Calculated properties

NdGdO3 in Cmc21, No. 36 by DFT-HSE06 (remark: 4f levels left out) => calculated least direct gap 4.45 eV
NaAu2P in I41/amd, No. 141 by DFT-HSE06 => calculated least direct gap 1.75 eV
Ba3FeOsO7 in I4mm, No. 107 by r²SCAN+U => calculated least direct gap 0.67 eV
Fe3SbO4(AsO4)2 in P1 by r²SCAN+U => calculated least direct gap 2.34 eV
RaPtF6 in R-3m, No. 166 by DFT-HSE06 => calculated least direct gap 4.87 eV
gamma-CsPbI3 in Pnma by DFT-HSE06 => calculated least direct gap 2.32 eV, calculated band gap with spin-orbit coupling 1.19 eV
Rb2LiAs7 in Cm, No. 8 by HSEsol => calculated least direct gap 2.27 eV, density 4.06 g/cm³, energy above competing phases 22 meV/atom
Cs2BeMn2Se4 in P42/nnm, No. 134 by DFT-HSE06 => calculated least direct gap 3.49 eV
K3La3Te2S4 in P-3m1, No. 164 by DFT-HSE06 => calculated least direct gap 2.69 eV
Cu2SnSiSe4 in Ama2, No. 40 by DFT-r2SCAN => calculated least direct gap 1.10 eV
NaGd(CO3)2 in Pmc21 by DFT-r2SCAN => calculated least direct gap 3.84 eV
Rb2CrSe2 in Ibam, No. 72 by DFT-r2SCAN => calculated least direct gap 0.70 eV